| formula | case | functional | remark | interlayer relaxation between cation layers 1 and 2 relative to the bulk (numbered from the surface with the higher vacuum level) [%] | interlayer relaxation between cation layers 2 and 3 relative to the bulk (numbered from the surface with the higher vacuum level) [%] | interlayer relaxation between cation layers 3 and 4 relative to the bulk (numbered from the surface with the higher vacuum level) [%] | interlayer relaxation between cation layers 4 and 5 relative to the bulk (numbered from the surface with the higher vacuum level) [%] | interlayer relaxation between cation layers 5 and 6 relative to the bulk (numbered from the surface with the higher vacuum level) [%] | interlayer relaxation between cation layers 6 and 7 relative to the bulk (numbered from the surface with the higher vacuum level) [%] |
|---|---|---|---|---|---|---|---|---|---|
| freestanding corundum-type Ga$_2$O$_3$ (α phase, R$\bar{3}$c) nanosheet with (01$\bar{1}$2) faces and a thickness of 7 cation layers | Miller indices referred to a 5.0 × 5.0 × 13.4 Å cell, clean surface | r2SCAN+rVV10 | this method missed its lab check | -7.5 | 1.5 | -0.4 | -1.2 | 3.1 | -10.2 |